Computed values

| Crystal | System | Functional | Remark | Result |
|---|---|---|---|---|
| amorphous oxide of Ga and Zn in the atomic ratio 1:1 | O atom (neighbours Ga at 1.81 Å (which has 4 O), Ga at 1.93 Å (5 O), Zn at 1.94 Å (4 O)), pristine structure from quench run 2, 1 eV line broadening, absolute energy scale set by the measured peak of ZnO | r2SCAN with half a core hole | not checked against measurements; a learned potential made the glass | O K-edge XAS peak cross-section (1st of 3 peaks) 0.99 Mb; O K-edge absorption cross section at the 2nd of 3 peaks 0.98 Mb; maximum cross-section of the 3rd of 3 peaks in the O K-edge absorption spectrum 0.91 Mb |
| amorphous In-Zn oxide (In:Zn = 1:2) | O atom (neighbours Zn at 1.99 Å (which has 4 O), In at 2.09 Å (6 O), In at 2.11 Å (5 O), In at 2.43 Å (6 O)), defect-free, quenched sample 7, 1 eV broadening, energy scale calibrated to ZnO's measured peak | LAK with a full core hole on r2SCAN geometries | not checked against measurements; a learned potential made the glass | O K-edge XAS peak cross-section (1st of 3 peaks) 0.74 Mb; O K-edge absorption cross section at the 2nd of 3 peaks 0.91 Mb; maximum cross-section of the 3rd of 3 peaks in the O K-edge absorption spectrum 0.40 Mb |
| InGaZnO4 in a low-density amorphous state at 5.24 g/cm³ | O atom (of a hydroxyl; neighbours Zn at 1.91 Å (which has 3 O), Zn at 1.95 Å (4 O); H at 0.968 Å; 0.97 Å from the defect) at interstitial H (charge +1; as a hydroxyl; nearest metals Zn at 2.5 Å, Zn at 2.6 Å, Ga at 3.3 Å, Zn at 3.4 Å and In at 3.4 Å), spectrum broadened by 1 eV, photon energies calibrated using the experimental ZnO peak | r2SCAN with half a core hole | not checked against measurements; a learned potential made the glass; includes a lasting rearrangement of the glass | O K-edge XAS peak cross-section (1st of 2 peaks) 1.29 Mb; O K-edge absorption cross section at the 2nd of 2 peaks 0.90 Mb |
| amorphous In-Ga oxide (In:Ga = 3:1) | O atom (neighbours In at 2.08 Å (which has 5 O), In at 2.12 Å (5 O), In at 2.12 Å (5 O); 2.68 Å from the defect) at an O vacancy (charge +2; the missing O was bonded to 3 In; nearest metals In at 2.4 Å, In at 2.6 Å, In at 2.8 Å, In at 2.8 Å and Ga at 2.9 Å), 1 eV broadening, energy scale calibrated to ZnO's measured peak | r2SCAN with a full core hole | not checked against measurements; a learned potential made the glass | O K-edge XAS peak cross-section (1st of 4 peaks) 0.94 Mb; O K-edge absorption cross section at the 2nd of 4 peaks 0.65 Mb; maximum cross-section of the 3rd of 4 peaks in the O K-edge absorption spectrum 0.61 Mb; cross section at the 4th of 4 maxima in the O K-edge XANES 0.40 Mb |
| amorphous In-Ga-Zn oxide (In:Ga:Zn = 2:1:3) | O atom (of a hydroxyl; neighbours In at 2.12 Å (which has 4 O), In at 2.32 Å (5 O), In at 2.60 Å (6 O); H at 0.973 Å; 0.97 Å from the defect) at interstitial H (charge +1; as a hydroxyl; nearest metals In at 2.5 Å, In at 2.7 Å, In at 2.8 Å, Zn at 2.9 Å and Zn at 3.1 Å), 1 eV broadening, energy scale calibrated to ZnO's measured peak | r2SCAN with half a core hole | not checked against measurements; a learned potential made the glass | O K-edge XAS peak cross-section (1st of 2 peaks) 0.91 Mb; O K-edge absorption cross section at the 2nd of 2 peaks 1.52 Mb |
| amorphous In-Ga oxide (In:Ga = 2:1) | O atom (neighbours Ga at 1.91 Å (which has 4 O), In at 2.11 Å (5 O), In at 2.17 Å (6 O), Ga at 2.19 Å (5 O)), defect-free, quenched sample 1, 1 eV broadening, energy scale calibrated to ZnO's measured peak | r2SCAN with half a core hole | not checked against measurements; a learned potential made the glass | O K-edge XAS peak cross-section (1st of 5 peaks) 0.90 Mb; O K-edge absorption cross section at the 2nd of 5 peaks 0.89 Mb; maximum cross-section of the 3rd of 5 peaks in the O K-edge absorption spectrum 0.87 Mb; cross section at the 4th of 5 maxima in the O K-edge XANES 0.98 Mb; cross section at the 5th of 5 maxima in the O K-edge XANES 0.50 Mb |
| amorphous 1:3:2 indium-gallium-zinc oxide | O atom (of a hydroxyl; neighbours Ga at 1.91 Å (which has 4 O), Zn at 2.02 Å (4 O), In at 2.53 Å (5 O); H at 0.975 Å; 0.98 Å from the defect) at interstitial H (charge +1; as a hydroxyl; nearest metals Ga at 2.4 Å, Zn at 2.5 Å, Ga at 2.9 Å, In at 3.0 Å and In at 3.0 Å), spectrum broadened by 1 eV, photon energies calibrated using the experimental ZnO peak | r2SCAN with a full core hole | not checked against measurements; a learned potential made the glass | peak photoabsorption cross section in the single-peaked O K-edge spectrum 1.62 Mb |
| amorphous oxide of In and Zn in the atomic ratio 1:3 | O atom (neighbours Zn at 1.92 Å (which has 4 O), Zn at 1.95 Å (3 O), Zn at 1.98 Å (4 O), Zn at 2.05 Å (4 O); 2.71 Å from the defect) at an O vacancy (charge 0; the missing O was bonded to 1 In and 3 Zn; nearest metals Zn at 1.5 Å, Zn at 1.5 Å, In at 2.1 Å, Zn at 2.5 Å and Zn at 3.0 Å), spectrum broadened by 1 eV, photon energies calibrated using the experimental ZnO peak | r2SCAN with a full core hole | not checked against measurements; a learned potential made the glass; it may ionize in a larger cell | O K-edge XAS peak cross-section (1st of 2 peaks) 0.95 Mb; O K-edge absorption cross section at the 2nd of 2 peaks 0.93 Mb |